DFT results

SnGeS$_4$ (#82) (1/1 SL) was studied in GLLB-SC, where its electron effective mass equals 0.45 mₑ.

BaSrCu$_2$Ge$_4$ (#12) (2/2 SL) was studied in GGA-PBEsol, where its formation enthalpy equals -0.4 eV per atom.

ZnSnTe$_2$ (#166) (2/2 SL) was studied in GGA-PBEsol, where its cell volume per atom equals 27 Å^3/atom.

Within r2SCAN meta-GGA, Sc$_2$HfTiRu$_2$Co$_2$ (#99) (1/1 SL) is found to have a density of electronic states g(E) within roughly 0.4 eV on either side of the Fermi level of 0.371 states/eV per atom, a spin polarization near E$_F$ of 29.06 % and a highest spin moment of any atom of 1.240 Bohr magnetons.

NbSeS (#164) (2/2 SL) was studied in vdW-DF, where its density of electronic states g(E) within roughly 0.4 eV on either side of the Fermi level equals 0.567 states/eV per atom.

MnPd$_2$Pt$_2$Ni$_3$ (#107) (1/1 SL) was studied in GGA-PBEsol, where its density of electronic states g(E) within roughly 0.4 eV on either side of the Fermi level equals 1.324 states/eV per atom, its spin polarization near E$_F$ equals -16.93 % and its highest spin moment of any atom equals 3.498 Bohr magnetons.

Within r²SCAN+D3(BJ), Y$_2$GaSn$_2$ (#71) (remark: doubtful: it includes the strain energy of another functional's geometry) is found to have a formation enthalpy of -0.7 eV per atom.

Within AM05, NaLiSc$_2$S$_4$ (#156) (1/1 SL) is found to have an electron effective mass of 0.75 mₑ.